Simulation summary

[BLYP] Mo8MnCoPt2Ni4 [#139] (remark: doubtful: it includes the strain energy of another functional's geometry): mixing enthalpy with respect to P4/mmm Mo4CoPtNi2 and P4/mmm Mo4MnPtNi2 = -2.335 meV per atom